First-principles data

ωB97M-V//r²SCAN+rVV10 predicts that acetic acid adsorbed on bare tetragonal SrTiO3(001), SrO-ended (coverage 0.83 per nm², reacted: split into C2H3O2 (on Sr) and H (on O), 1 O-H bond opened) (remark: the real surface's reconstruction is left out; other products may be lower) has a reactive chemisorption energy, gas-phase reference (negative = exothermic) of -2.67 eV.
DD-PBE0 on HSE06 geometries predicts that a defect pair of hafnium-site lutetium and hafnium-site titanium in baddeleyite-type HfO2 (charge 0, spin 1/2, about C1 symmetry, nucleus: Lu with 7 O at 2.14 to 2.33 Å, part of the defect, 3.91 Å from the atom with the most spin) (remark: the isotropic part lacks core polarization) has a ¹⁷⁵Lu isotropic hyperfine parameter a of -3.90 MHz and an anisotropic ¹⁷⁵Lu hyperfine constant b (A∥ = a + 2b) of 0.17 MHz.
PBEsol at r²SCAN's lattice predicts that a defect pair of aluminum-site carbon and aluminum-site silicon in corundum (Al2O3) (q = -1, point group C1) has a mean separation of the defect's carbon atom from 2 neighbouring oxygen atoms of 1.430 Å and a mean separation of the defect's silicon atom from 3 neighbouring oxygen atoms of 1.624 Å.
transition-state theory with Eckart tunneling on r²SCAN-D4//ωB97X-D3(BJ) predicts that the gas-phase oxidative addition NbCp(CO)3 + SiH2Cl2 → Nb(SiH2Cl)CpCl(CO)3 (remark: the same calculation in ωB97M-V missed its lab check on rates; part of the path wasn't followed, so the barrier may be higher; overstated, as the saddle lies below the reactants; may be far slower at low pressure) has a log₁₀ of the rate coefficient in cm³ molecule⁻¹ s⁻¹ at 100 °C in the high-pressure limit of -13.0, a log₁₀ of the rate coefficient in cm³ molecule⁻¹ s⁻¹ at 200 °C in the high-pressure limit of -13.6, a log₁₀ of the rate coefficient in cm³ molecule⁻¹ s⁻¹ at 300 °C in the high-pressure limit of -14.0 and a log₁₀ of the rate coefficient in cm³ molecule⁻¹ s⁻¹ at 400 °C in the high-pressure limit of -14.2.
RPBE on rescaled r²SCAN geometries gives the bound C–vacancy pair, with the vacancy on the N site, in Ta2N [P-31m, no. 162] (lowest-energy N site, C with 6 Ta neighbours, incl. vacancy formation energy, C from CH4 with H2 as by-product, μ(N) from elemental N) (remark: not checked against measurements) an energy of solution ΔE_sol (ZPE not included) of 1.69 eV and a solution energy E_sol with r²SCAN ZPE of 1.17 eV.
RPBE ΔSCF on r²SCAN+rVV10 geometries predicts that a surface O atom (bonded to 3 Ir, and to Al of the adsorbate; 0.1 Å above the adsorbate-free surface's top heavy atom) beside intact adsorbed Al(NMe2)3 on Ir(111) with a quarter monolayer of O adsorbed at fcc hollows in a (2×2) pattern (surface concentration Γ = 0.98 nm⁻²) (remark: its lab check passed, but had no case like this) has an O 1s core-level binding energy (CLBE, Fermi-level reference, aligned to one measured peak) of 530.78 eV.
RPBE on rescaled rev-vdW-DF2 geometries gives H at a subsurface interstitial site of Cu(100) (adsorbate density 10.2 H nm⁻² (6/cell), lowest-energy subsurface position of the weakest-bound atom for depths down to 2.15 Å, remaining adsorbates on the surface) (remark: the same calculation in rev-vdW-DF2 missed its lab check on pure metals; a host atom moved far off its site; metastable, as a structure with another adatom moved lies lower; reference state: metastable, as a structure with another adatom moved lies lower) an energy difference ΔE with respect to H at the surface adsorption site of 0.17 eV.
HSE06 on r²SCAN geometries predicts that an O atom (bonded to 1 Ga and 3 Zn at 1.89 to 2.17 Å) in amorphous Ga-Zn mixed oxide with a molar Ga-to-Zn ratio of 1:5 (non-defective cell, melt-quench realization 7) (remark: such values missed their lab check; a learned potential made the glass) has a nuclear quadrupole coupling constant C_Q of ¹⁷O of -2.66 MHz.
PBEsol on HSE06 geometries gives a defect pair of gallium-site hafnium and a gallium vacancy in monoclinic Ga2O3 (charge -1, spin 1/2, on the Ga site with 4 O at a mean 1.84 Å and the Ga site with 4 O at a mean 1.84 Å, about Cs symmetry, nucleus: Ga with 6 O at 1.93 to 2.11 Å, 1.99 Å from the atom with the most spin, mean of 2 alike) (remark: this charge is never the stable one) a CQ(⁶⁹Ga) of 10.4 MHz and a ∫(ρ↑ − ρ↓) dV over the atom's Voronoi cell of -0.006 electrons.
HSE06 ΔSCF on r²SCAN+rVV10 geometries gives a C atom (bonded to 3 H and C) of intact adsorbed MeCHO on amorphous Si2N2O with 1.7 NH2, 3.4 OH and 3.4 NH per nm² (coverage 0.85 per nm²) (remark: its lab check passed, but had no case like this; one small patch, and a learned potential made the glass; the surface is metastable, as it has a lower form; at best metastable, as a reacted form is lower) a C 1s BE (vs. E_vac of the adsorbate-free surface, one-point calibration to experiment) of 290.22 eV.
r²SCAN predicts that a defect pair of silicon-site aluminum and a carbon vacancy in 4H-SiC (lowest-energy configuration for each charge state) (remark: not checked against measurements) has a lowest eigenvalue of the elastic dipole tensor in charge state 0 (positive for lattice expansion) of -2.9 eV, a median of the three elastic dipole tensor eigenvalues for the defect with charge 0 (positive when the crystal tends to expand) of -1.6 eV and a maximum eigenvalue of the elastic dipole tensor Pij for q = 0 (positive = expansive) of 11.3 eV.
HSE06 on r²SCAN geometries predicts that an H atom (neighbours Zn at 1.60 Å (which has 3 O), Zn at 1.89 Å (4 O); nearest O at 2.78 and 2.78 Å) at an O vacancy holding one H (charge 0; as H on metal; the missing O was bonded to 1 Ga and 2 Zn; nearest metals Zn at 1.7 Å, Ga at 1.8 Å, Zn at 2.1 Å, Zn at 3.1 Å and Zn at 3.2 Å) in amorphous indium gallium zinc oxide with an atomic ratio of In:Ga:Zn = 1:1:4 (remark: a learned potential made the glass; it may ionize in a larger cell; this form is never the stable one in HSE06) has an integrated s spin density within the atom's PAW sphere of 0.035 electrons.